DFT results

amorphous 2:1:2 indium-gallium-zinc oxide, O atom (bonded to 2 Ga and 1 Zn at 1.81 to 1.95 Å), non-defective cell, melt-quench realization 1 by r2SCAN (remark: such values missed their lab check; a learned potential made the glass) => ¹⁷O C_Q 5.17 MHz, EFG tensor asymmetry 0.29
Pca2₁ Hf0.5Zr0.5O2 with 25% Ti on the cation sites, σ = 0, single SQS configuration, Hf12Zr12Ti8O64 by r²SCAN+rVV10 (remark: not checked against measurements) => lattice parameter a 5.222 angstrom, lattice constant b 4.955 angstrom, c lattice parameter 5.003 angstrom
silicon vacancy close to the Si(001)/Si3N4 interface, site with 4 bonded Si neighbours, 3.8 Å into Si from interface 2 by HSE06 (remark: one site in one model; one charge is only metastable; includes a wider rearrangement of the stack; not converged with the cell's size; this method missed its lab check) => defect level for the vertical transition from charge +1 to 0, measured from the silicon valence band edge 0.16 eV, reorganization energy in the final charge state, q = +1 → 0 0.20 eV, total mass-weighted displacement, +1/0 3.3 amu^½ Å
hydroxylated monoclinic HfO2(-111), with 2.3 terminal OH and 2.3 bridging OH per nm², after adsorbing 6.1 HF per nm², 1.31 nm² cell by r²SCAN+rVV10 (remark: a rebuilt layer, which a real surface needn't reach; from a provisional projection) => ICOHP(F-Hf), mean for added F bonded to 1 Hf -5.12 eV, mean ICOBI per F–Hf bond, added F with 1 Hf neighbors 0.55
an isolated pair of neutral S and Sc atoms, lowest electronic state found, spin-unrestricted by scalar-relativistic ωB97M-V (remark: unlike r2SCAN's) => net number of unpaired electrons at 1.2 Å 1
gaseous TaCl4(acac), acac: acetylacetonato by PBE0-D3(BJ) => electric dipole moment 7.01 D, highest occupied molecular orbital eigenvalue, ε_HOMO -7.96 eV, calculated ε_LUMO − ε_HOMO 4.63 eV, zero-point correction 310.6 kJ/mol, molar entropy under standard conditions of pressure, 298 K 534 J/(mol K), harmonic wavenumber of the most intense infrared absorption 1634 cm⁻¹
polar orthorhombic (Pca21) ZrO2 with Sr on 6.25% of the cation sites and compensating vacancies on 3.12% of the O sites, single-domain (001) epitaxial film at 0% in-plane biaxial strain, single Zr30Sr2O62 SQS, 1 ∥ long axis, 3 ∥ polarization defined relative to the fluorite phase by r²SCAN+rVV10 (remark: not checked against measurements) => elastic constant C44 82 GPa, elastic constant C55 73 GPa, elastic constant C66 99 GPa
clean Si0.5Ge0.5(001)-(2×1) surface of a layer commensurate with the silicon lattice (−2.0% in-plane strain), reaction SiH3CH3(g) → SiH2CH3* + H* (dissociative adsorption) at the two atoms of one dimer (bare Ge and bare Ge), 2.36 nm² surface cell by r²SCAN+rVV10 (remark: one random arrangement of the alloy) => bond distance of the new Si-Ge bond in the product state 2.37 angstrom, bond distance of the new H-Ge bond in the product state 1.54 angstrom
antipolar orthorhombic (Pbca) HfO2 with Si on 6.25% of the cation sites, with the dopants filling adjacent cation planes in turn, normal to the polar phase's b axis, stress-free, Hf30Si2O64 cell by r2SCAN (remark: not checked against measurements) => minimum pseudocubic lattice parameter 4.993 angstrom, intermediate axis length of the pseudocubic unit cell 5.055 angstrom, long-axis lattice parameter of the pseudocubic cell 5.193 angstrom
clean (001) surface of C54-TiSi2, reaction Hf(NMe2)4 → Hf(NMe2)3* + NMe2* (Hf(NMe2)4 = tetrakis(dimethylamido)hafnium) at a full inhibitor layer of bis(dimethylamino)dimethylsilane (bound by SiMe2(NMe2)2 → SiC4H12N* + C2H6N*; 1.3 per nm²), 1.57 nm² supercell by rev-vdW-DF2//r²SCAN+rVV10 (remark: not checked against measurements; the inhibitors move aside, over an unknown barrier; the slab has a lower form) => energy of the transition state with respect to the separated reactants 2.57 eV, activation energy from the adsorbed state 3.18 eV, change in transition-state energy due to the inhibitor (inhibited − uninhibited, most favorable site on each) 5.18 eV
PtAl intermetallic in P2_13, carbon interstitial defect by RPBE (remark: not checked against measurements; may not be converged with the cell's size) => relative formation energy of C (most stable site = 0) under extreme Pt-rich conditions, at which a native defect forms at no energy cost 0.21 eV, relative formation energy of C (most stable site = 0) under extreme Al-rich conditions, at which a native defect forms at no energy cost 0.27 eV, relative formation energy of C (most stable site = 0) at chemical potentials midway between the two limits 0.00 eV
SiO(a) → O(a) + Si(a) on the CoSi2(111) surface terminated by Si by harmonic transition-state theory on RPBE//rev-vdW-DF2 => log10(k1/s⁻¹), forward step, T = 200 °C 1.9, log10(k1/s⁻¹), forward step, T = 300 °C 3.8, log10(k1/s⁻¹), forward step, T = 400 °C 5.2, log₁₀(k_−1/s⁻¹), reverse step, per site with θ = 1 for each reacting adsorbate, T = 300 °C 8.6, log10 of the reaction probability per incident gas molecule at 300 °C 0.0
rutile TiO2 with 1 In for Ti and 1 P for Ti in 8 formula units, lowest arrangement found, stress-free, space group Cm, the ideal rutile cell's axes a ≤ b by PBEsol (remark: the same calculation in PBEsol on the r2SCAN+rVV10 structure missed its lab check) => high-frequency dielectric constant along a 5.92, optical dielectric constant along the b axis 5.92, high-frequency dielectric constant along c 7.28
amorphous InGaZnO4 with a low mass density of 5.53 g cm⁻³, Ga atom (neighbours O at 1.83, 1.93, 2.10 and 2.13 Å; H at 1.63 Å; nearest metal Zn at 2.79 Å; 1.63 Å from the defect) at an O vacancy holding two H (charge 0; as two H on metals; the missing O was bonded to 2 In, 1 Ga and 1 Zn; nearest metals Ga at 1.7 Å, Zn at 2.1 Å, In at 2.5 Å, In at 2.8 Å and Ga at 2.9 Å) by HSE06 on r²SCAN geometries (remark: such values missed their lab check; a learned potential made the glass) => nuclear quadrupole coupling constant C_Q of ⁷¹Ga 25.2 MHz, EFG tensor asymmetry 0.33
Sc-doped wurtzite GaN with Sc on 33.3% of cation sites, film orientation (0001), -3% biaxial strain, single quasi-random Ga32Sc16N48 supercell, lowest unconstrained path located for switching 48 formula units by r²SCAN+rVV10 => transition-state cell volume normalised by the number of cation sites 24.49 Å^3, lattice parameter ratio c/a of the transition-state structure 1.726, calculated Eg (at the transition state) 2.67 eV
dangling bond on an N atom bonded to two Ga and one Al, near SiO2/polar-Al0.25Ga0.75N interfaces, 1.1 Å inside Al0.25Ga0.75N from interface 2, SiO2/Al0.25Ga0.75N on the (000-1) N face by HISS (remark: one site in one model; the same calculation in HSE06 failed its lab check on Si and SiC) => E(0/-1) − EV, with EV of Al0.25Ga0.75N 2.21 eV